First-principles data

Q: What does DFT (r2SCAN) give for O7 Si2 V1 Zr1 in No. 5?
A: The theoretical largest eigenvalue gap in the neighborhood of the Fermi level is 1.154 eV and the theoretical E_LUMO − E_HOMO is 1.154 eV.

Q: What does DFT (LDA) give for the (100) Hg2 S4 Si1 surface in No. 121 (8.7 Å film) (remark: doubtful: it includes the strain energy of another functional's geometry)?
A: The surface energy per unit area is 0.28 J m-2.

Task: estimate the r2SCAN+rVV10+SOC result for copper replacing molybdenum in Chevrel-phase Mo3Te4 (1 in 12) (remark: doubtful: it includes the strain energy of another functional's geometry).
Answer: substitutional energy 1.22 eV

Q: What does DFT (PBEsol) give for Mo5 Nb4 Ta1 in No. 123?
A: The bulk modulus is 237 GPa.

Q: What does revTPSS give for C substituting for N (next to 6 Sc) in ZrSc3N4 in Pm-3m (1 in 16) (remark: doubtful)?
A: The N(E) within ~0.4 eV of E_F is 0.139 states/eV per atom.

Task: estimate the DFT (r2SCAN) result for As2 Ga5 In2 Sb5 in No. 44.
Answer: a 4.324 Å, unit-cell parameter b 30.38 Å and lattice parameter c 6.120 Å

Q: What does DFT (LDA) give for Ni5 Pd1 Si3 in No. 38?
A: The theoretical band gap is 0.00 eV.

Task: estimate the PET-OMat-S (machine-learned potential) result for Fe1 La1 Sn3 in No. 107.
Answer: formation enthalpy -0.38 eV/atom

Q: What does DFT (LDA) give for a neutral vacant indium site (site 1 of 4) in Al1 Ga3 In4 P8 in No. 6 (32-atom cell)?
A: The max. atomic spin moment m_s is 0.620 Bohr magnetons.

Q: What does hybrid DFT (HSE06) give for the (010) europium dichloride surface in No. 62 (6.6 Å film)?
A: The ionization energy is 5.80 eV.

Task: estimate the HISS result for beryllium replacing gallium (site 2 of 2) in Ca1 Ga4 O7 in No. 15 (1 in 8).
Answer: theoretical largest eigenvalue gap in the neighborhood of the Fermi level 4.143 eV, theoretical E_LUMO − E_HOMO 0.758 eV, total spin magnetic moment of the cell 1 Bohr magnetons and max. atomic spin moment m_s 0.694 Bohr magnetons

Task: estimate the HISS result for Ca1 Ni4 Sn2 Sr1 in No. 187.
Answer: N(E) within ~0.4 eV of E_F 0.445 states/eV per atom

Task: estimate the DFT (r2SCAN) result for Rb substituting for Ba (6-fold site) in Ba2TiO4 in P21/c (1 in 8).
Answer: total spin magnetic moment of the cell 1 Bohr magnetons and max. atomic spin moment m_s 0.468 Bohr magnetons

Q: What does TASK give for a 2D slab of Cl2 O2 Pb2 Sr1 in No. 12 (3 layers)?
A: The electron affinity is 2.12 eV.

Q: What does DFT (LDA) give for a neutral As-on-Al antisite (site 4 of 6) in In2Al6P5As3 in P3m1 (64-atom cell, from the pure elements) (remark: doubtful: it includes the strain energy of another functional's geometry)?
A: The energy of formation is 2.28 eV.

Task: estimate the hybrid DFT (HSE06) result for the (11-20) Mg1 Sr1 Zn2 surface in No. 166 (4.6 Å film) (remark: doubtful: it includes the strain energy of another functional's geometry).
Answer: surface energy per unit area 0.68 J m-2